Computed values

Within B3LYP, MgBeGe2As4 [I-4] is found to have a net spin moment of 0.00 μB/atom.
Within r²SCAN, BiCu3Mg2O6 [R-3c] is found to have a net spin moment of 0.00 μB/atom.
Cu2MgIn2S5 [Cm] was studied in HSE, where its net spin moment equals 0.00 μB/atom.
TlRhTe2 [P-3m1] was studied in r2SCAN+rVV10, where its net spin moment equals 0.00 μB/atom.
Al2GeTe [I-42d] was studied in r²SCAN, where its net spin moment equals 0.00 μB/atom.
Within r2SCAN+rVV10, NdOSe [Cmce] (remark: 4f moments left out) is found to have a net spin moment of 0.00 μB/atom.
Within r²SCAN, KBaLaWO6 [F-43m] is found to have a net spin moment of 0.00 μB/atom.
Within r²SCAN, β-lanthanum scandium borate [R32] is found to have a net spin moment of 0.00 μB/atom.
Within r2SCAN+rVV10, Sr2Hf7O16 [R-3] is found to have a net spin moment of 0.00 μB/atom.
Within r²SCAN, CeHf7O16 [P-1] is found to have a net spin moment of 0.00 μB/atom.
Within r²SCAN, Y12MgNi6 [Im-3] (remark: the magnetic order is undecided) is found to have a net spin moment of 0.09 μB/atom.
K2GeTe4 [P2_1/c] was studied in HSE, where its net spin moment equals 0.00 μB/atom.
Within r²SCAN, YMn6Sn6 [P6/mmm] (remark: the magnetic order is undecided) is found to have a net spin moment of 1.60 μB/atom.
Ge2Se3 [R-3m] was studied in optB86b-vdW, where its net spin moment equals 0.00 μB/atom.
Within r²SCAN, Ag2SnSeS2 [Cc] is found to have a net spin moment of 0.00 μB/atom.
Sb2Te2S [R-3m] was studied in HSE06+D3, where its net spin moment equals 0.00 μB/atom.
C15 KBi2 was studied in r²SCAN, where its net spin moment equals 0.00 μB/atom.
CuIn5S8 [C2] was studied in r2SCAN+rVV10, where its net spin moment equals 0.00 μB/atom.
Within r²SCAN, cesium hypophosphite [Pnma] is found to have a net spin moment of 0.00 μB/atom.
Within r²SCAN, MgAg3Ga [P21/c] is found to have a net spin moment of 0.00 μB/atom.
LaGeH [Cmcm] was studied in r²SCAN, where its net spin moment equals 0.00 μB/atom.
ScHf3N2 [P-3m1] was studied in r²SCAN, where its net spin moment equals 0.00 μB/atom.
Within r2SCAN+rVV10, barium indium tantalate [Fm-3m] is found to have a net spin moment of 0.00 μB/atom.
Within HSE, thortveitite-type cadmium pyrovanadate is found to have a net spin moment of 0.00 μB/atom.
Within r²SCAN, BaCe(PO4)2 [C2/m] is found to have a net spin moment of 0.00 μB/atom.
Within HSE06+D3, kesterite-type Cu2ZnSiTe4 is found to have a net spin moment of 0.00 μB/atom.
Bi2OTe2 [P4/nmm] was studied in HSE06+D3, where its net spin moment equals 0.00 μB/atom.
Within r2SCAN+rVV10, Ag2CdSiSe4 [I-4] is found to have a net spin moment of 0.00 μB/atom.
Sr4Pd5Zn3 [P-6m2] was studied in r²SCAN, where its net spin moment equals 0.00 μB/atom.
AlSiTe [P-3m1] was studied in r²SCAN, where its net spin moment equals 0.00 μB/atom.
Within r²SCAN, epsilon-nickel nitride is found to have a net spin moment of 0.00 μB/atom.
AgTa3O8 [Ibam] was studied in r²SCAN, where its net spin moment equals 0.00 μB/atom.